Formula	Symmetry	System	Method	Result
tetragonal Fe3MnS4	No. 111	keeping the MnFe3Se4 lattice	AM05	magnetic moment per atom 0.2 μB per atom
LaBi	P4/mmm	at 1.5 GPa	r2SCAN	electronic DOS in a window of about ±0.2 eV centered on the Fermi energy 0.389 states/eV per atom